{"formula": "NH4FeCl4", "sg": "I4_1/a", "xc": "r2SCAN+U+rVV10", "hole mass (in the ab plane) [m_e]": 5.8, "hole mass (along c) [m_e]": 17}
{"formula": "CsLiSeO4", "sg": "P31c", "xc": "r2SCAN", "hole mass (in the ab plane) [m_e]": 8.8, "hole mass (along c) [m_e]": 2.4}
{"formula": "C6H2Br2ClF", "sg": "P21/c", "xc": "r2SCAN+rVV10", "hole mass (along a) [m_e]": 1.8, "hole mass (normal to the ab plane) [m_e]": 18}
{"formula": "Na2CuPt2O6", "sg": "C2/m", "xc": "r2SCAN", "hole mass (along b) [m_e]": 14, "hole mass (at 15° from a) [m_e]": 43, "hole mass (at 15° from the normal to the ab plane) [m_e]": 50}
{"formula": "PuAcLiO6", "sg": "P312", "xc": "r2SCAN", "hole mass (in the ab plane) [m_e]": 4.6, "hole mass (along c) [m_e]": 1.2}
{"formula": "VAs2O7", "sg": "P2_1", "xc": "r2SCAN+U", "hole mass (at 4° from c) [m_e]": 28, "hole mass (along b) [m_e]": 30}
{"formula": "Ag4TiS5", "sg": "I4", "xc": "r2SCAN", "hole mass (in the ab plane) [m_e]": 0.42, "hole mass (along c) [m_e]": 2.7}
{"formula": "C18H10N2SSe", "sg": "Pmn2_1", "xc": "r2SCAN+rVV10", "hole mass (along c) [m_e]": 1.8, "hole mass (along a) [m_e]": 11}
{"formula": "LaCaNaF6", "sg": "P3", "xc": "r2SCAN", "hole mass (in the ab plane) [m_e]": 9.1, "hole mass (along c) [m_e]": 7.2}
{"formula": "C4H3KO4", "sg": "Pbcm", "xc": "r2SCAN+rVV10", "hole mass (along c) [m_e]": 3.7, "hole mass (along b) [m_e]": 18, "hole mass (along a) [m_e]": 36}
{"formula": "AuNa5Se12", "sg": "P2_1", "xc": "r2SCAN+rVV10", "hole mass (along b) [m_e]": 1.6, "hole mass (at 19° from [101]) [m_e]": 1.7, "hole mass (at 10° from [10−1]) [m_e]": 4.2}
{"formula": "ZnAg3K3F8", "sg": "R-3m", "xc": "r2SCAN", "hole mass (in the ab plane) [m_e]": 26, "hole mass (along c) [m_e]": 49}
{"formula": "C7H15NO3", "sg": "P2_1", "xc": "r2SCAN+rVV10", "hole mass (along c) [m_e]": 36}
{"formula": "Ag2TmHoTe4", "sg": "Cmm2", "xc": "r2SCAN+rVV10", "hole mass (along c) [m_e]": 0.35, "hole mass (along b) [m_e]": 0.47, "hole mass (along a) [m_e]": 0.48}
{"formula": "Ga2ScCl5", "sg": "C2/c", "xc": "r2SCAN+rVV10", "hole mass (at 8° from [10−1]) [m_e]": 0.95, "hole mass (at 26° from [101]) [m_e]": 6.2, "hole mass (along b) [m_e]": 7.5}
{"formula": "Ga2AuAgTe4", "sg": "I-4", "xc": "r2SCAN+rVV10", "hole mass (in the ab plane) [m_e]": 0.43, "hole mass (along c) [m_e]": 0.19}